| formula | space group | case | theory | result |
|---|---|---|---|---|
| nickel cobalt silicide (NiCoSi2) | P2_1 | - | DFT (r2SCAN) | mean distance from the Ni site to its 13 nearest neighbours 2.529 Å |
| aluminum diboride (AlB2) | P6/mmm | +1.2% uniaxial strain along [11-20] | DFT (PBEsol) | volume 8.5 Å³/atom |